First-principles data

| crystal | system | theory | remark | result |
|---|---|---|---|---|
| aqueous reaction with reactants CH3C(O)OOH and Si(SiH3)3(SiH2OH) and products CH3COOH and Si(SiH3)3(OSiH2OH) | un-ionized molecules at 1 M in pure water, without explicit solvation | DLPNO-CCSD(T)/CBS//B3LYP-D4 plus ωB97M-V/SMD solvation | checked against only a few measurements | G(products) − G(reactants) at 25 °C -506.2 kJ/mol |
| aqueous reaction with reactants HF and Si(OH)(PH2)(SiH3)2 and products SiF(OH)(PH2)(SiH3) and SiH4 | un-ionized molecules at 1 M in pure water, without explicit solvation | ωB97M-V/SMD//B3LYP-D4 | checked against only a few measurements; the continuum hydrates HF too weakly | G(products) − G(reactants) at 25 °C -142.2 kJ/mol; electronic energy difference ΔE_el (products minus reactants) -134.9 kJ/mol |